DFT results

With DFT (PBE), we obtain for orthorhombic GeSc2SeTe3 [Imm2, #44] (biaxially strained by -1.2% in the (001) plane) a cell volume per atom of 27.6 Å³ per atom.